Simulation summary

According to DD-r2SCAN, the (Sn_Ga–Vac_O) defect complex in InGaZnO4 (P2/m, no. 10) (with an ordered cation distribution, O site with local environment 1 Ga + 3 In, mean neighbour distance 2.15 Å, net spin moment 0 μB when the charge is +3 and 1 μB when it is +2, in a metastable geometry when it is +2) (remark: one charge is never the lowest (negative U); the pair isn't bound at some charges; one vibration describes it poorly; such barriers missed their lab check, and real ones can be far lower) has a classical h⁺ capture barrier (CCD curve crossing, q_initial = +2) of 0.08 eV.
At the HSE06 level, Na_Hf in monoclinic HfO2 (spin magnetic moments of 0 and 1 μB in charge states -1 and -2, respectively) (remark: one charge is never the lowest (negative U); the carrier changes its orbital on the way; one vibration describes it poorly; the host also self-traps holes; from an extrapolated curve; such barriers missed their lab check, and real ones can be far lower) shows a classical h⁺ capture barrier (CCD curve crossing, q_initial = -2) of 0.87 eV and a Marcus activation energy for hole capture by the defect in charge state -2 of 0.29 eV.
At the HISS level, Hg_Si in beta-Si3N4 (spin magnetic moments of 1 and 0 μB in charge states -3 and -4, respectively) (remark: it has rearranged away from the named sites; one charge is never the lowest (negative U); an unsure charge correction; such barriers missed their lab check, and real ones can be far lower) shows a classical barrier to electron trapping by the defect in charge state -3, from configuration-coordinate curves of 0.00 eV and a Marcus barrier height for electron trapping at the defect with charge -3 of 0.00 eV.
At the HSE06 level, Ni_Si in 3C-SiC (F-43m, no. 216) (spin magnetic moments of 2 and 3 μB in charge states 0 and -1, respectively) (remark: from an extrapolated curve; such barriers missed their lab check, and real ones can be far lower) shows a classical h⁺ capture barrier (CCD curve crossing, q_initial = -1) of 0.47 eV.